formula, space group, case, functional, remark, result
h-BN, P63/mmc, "C on B's site next to a vacancy of B, at the measured lattice, charge -1, spin 1/2, about Cs symmetry", r2SCAN on HSE06 geometries, -, net spin on all the B atoms 0.01 electrons; net spin on all the C atoms 0.00 electrons; net spin on all the N atoms 0.99 electrons
4H-SiC, P63mc, "B on C's site next to vanadium (V, which isn't a vacancy) on Si's site, 4H polytype, charge -1, spin 1/2, on the quasi-cubic site of C and the quasi-cubic site of Si, about Cs symmetry", HSE06, a mean over unlike nuclei or directions; sensitive to the k-mesh, net spin on all the B atoms -0.04 electrons; net spin on all the C atoms -0.03 electrons; net spin on all the Si atoms 0.06 electrons; net spin on all the V atoms 1.01 electrons